Hf2Zr2CN (space group Cmmm, #65), (100) surface plane, 3.8 Å film / DFT-PBEsol / work function: 3.7 eV
Mg2Ir3Zn6 (space group C2/m, #12), (001) surface plane, 9.5 Å film / r2SCAN+SOC / work function: 4.0 eV
ZrTaAg (space group P4/nmm), (100) surface, 8.5 Å film / DFT-PBEsol / work function: 3.8 eV
Zr2CuGe4 (space group Cmcm, #63), (001) surface plane, 5.6 Å film / DFT-PBEsol / work function: 4.1 eV
La3Ir2PtSn3 (space group P-62m, #189), (10-10) surface plane, 19.4 Å film / HSE12s / work function: 2.7 eV
PtZn3 (space group I4/mmm, #139), (100) surface plane, 9.5 Å film / r2SCAN+SOC / work function: 4.6 eV
Ti2NbZn3 (space group P4/mmm, #123), (110) surface plane, 6.0 Å film / HISS+SOC / work function: 3.9 eV
Ti2TaNbC3 (space group R3m, #160), (11-20) surface plane, 4.6 Å film / DFT-r2SCAN / work function: 3.5 eV
MoCoGe (space group Pnma, #62), (001) surface plane, 13.9 Å film / DFT-PBEsol / work function: 4.5 eV
CaScTiPt2 (space group I-4m2, #119), (100) surface plane, 6.6 Å film / DFT-PBEsol / work function: 3.7 eV
CaCu2Al (space group R-3m, #166), (11-20) surface plane, 12.6 Å film / SOGGA / work function: 4.0 eV
Ti3C2O (space group C2/m), (010) surface, 9.1 Å film / DFT-r2SCAN / work function: 3.1 eV
CuGa2Te4, (101) film, about 10 Å thick (on the ordered crystal's own axes), with Se for the outermost Te / DFT-PBEsol / work function: 5.3 eV
MgCd2SSe2 (space group P3m1, #156), (11-20) surface plane, 9.7 Å film / DFT (LDA) / work function: 5.2 eV
Au2CuSn4 (space group C2/m, #12), (110) surface plane, 11.6 Å film / DFT-r2SCAN / work function: 4.3 eV
ZrMoSi (space group Pnma, #62), (001) surface plane, 12.3 Å film / DFT-r2SCAN / work function: 4.1 eV